Computed values

Calculations on RbKAg2Te2 (space group P-3m1, #164) with TASK yield an effective mass of electrons of 0.15 m_0.
Calculations on ordered CrS1.5Se0.5 (space group P3m1, #156) with r²SCAN+D3(BJ) (remark: doubtful: the gap is so narrow that the bands may be inverted) yield an effective mass of electrons of 1.23 m_0.
With rVV10, we obtain for C4H5NO4S (space group P-1, #2) (-1% biaxial strain in the (100) plane) (remark: doubtful) an effective mass of electrons of 2.75 m_0.
With GGA-PBEsol, we obtain for K2NaGeOF5 (space group I4mm, #107) an effective mass of electrons of 0.57 m_0.
With GGA-PBEsol, we obtain for MgZn4S3Se2 (space group I-4m2, #119) (on the lattice of CdZn4S3Se2) an effective mass of electrons of 0.15 m_0.
Calculations on H3Se2 (space group P1) (at 4 GPa) with r²SCAN+D3(BJ) yield an effective mass of electrons of 0.30 m_0.
Calculations on YNiSb (space group F-43m) (+0.8% biaxial strain in the (001) plane) with GGA-PBEsol (remark: doubtful: the gap is so narrow that the bands may be inverted) yield an effective mass of electrons of 0.79 m_0.
With r²SCAN+D3(BJ), we obtain for SnBr2I2 (space group C2/c, #15) (at 1 GPa) (remark: doubtful) an effective mass of electrons of 1.76 m_0.
Calculations on CdMg5S5Se (space group P3m1, #156) with vdW-DF3-opt2 yield an effective mass of electrons of 0.26 m_0.
With HSE06+D3, we obtain for C6H8N8O8 (space group C2/m, #12) (at 3 GPa) an effective mass of electrons of 1.31 m_0.
With r²SCAN, we obtain for Li2CdSTe (space group P3m1, #156) an effective mass of electrons of 0.20 m_0.
With r²SCAN+D3(BJ), we obtain for Si2HCl5 (space group P2_1/c, #14) (at 0.5 GPa) (remark: doubtful) an effective mass of electrons of 2.19 m_0.
With GGA-PBEsol, we obtain for Be2Zn2STe3 (space group Pmm2, #25) (at 1.5 GPa) an effective mass of electrons of 0.36 m_0.
Calculations on C2ZnN2Se2 (space group P2_1/c, #14) with r²SCAN+D3(BJ)-ATM yield an effective mass of electrons of 1.10 m_0.
With GGA-PBEsol, we obtain for Mg4HgPbSe4Te2 (space group Cm, #8) (+3% biaxial strain in the (010) plane) an effective mass of electrons of 0.22 m_0.
With GGA-PBEsol, we obtain for BeMgGe2P4 (space group I-4, #82) (remark: doubtful) an effective mass of electrons of 0.41 m_0.
Calculations on La5KS8 (space group I-4, #82) with r²SCAN yield an effective mass of electrons of 0.79 m_0.
With r²SCAN, we obtain for Al4ZrTi2O12 (space group R-3, #148) (+1.5% uniaxial strain along [11-20]) (remark: doubtful) an effective mass of electrons of 2.71 m_0.
Calculations on Ga5Al3Sb6As2 (space group Cm, #8) with r²SCAN (remark: doubtful) yield an effective mass of electrons of 0.06 m_0.
Calculations on PbBiSe2F (space group P4/nmm) (on the lattice of BaBiSe2F) with GGA-PBEsol yield an effective mass of electrons of 0.18 m_0.
Calculations on B6As5Sb (space group Pm) (-3% biaxial strain in the (100) plane, other dimensions held) with r²SCAN yield an effective mass of electrons of 0.30 m_0.
Calculations on Nb2Re2S7Te (space group Pm, #6) (+0.5% uniaxial strain along [010]) with rVV10 (remark: doubtful: two programs disagree under rVV10) yield an effective mass of electrons of 1.93 m_0.
With MS-B86bl, we obtain for Cd2GeSiN4 (space group I-42m) (+3% biaxial strain in the (001) plane) an effective mass of electrons of 0.12 m_0.
Calculations on Lu2MoWN6 (space group R3, #146) with GGA-PBEsol yield an effective mass of electrons of 0.53 m_0.